Within HSE06 at r2SCAN's lattice, the carbon-nitrogen pair (C_O–N_O) in polar orthorhombic HfO2 [Pca21] (q = 0, 4-coordinate O site, point group C1) is found to have a length of the defect's C-N bond of 1.446 Å.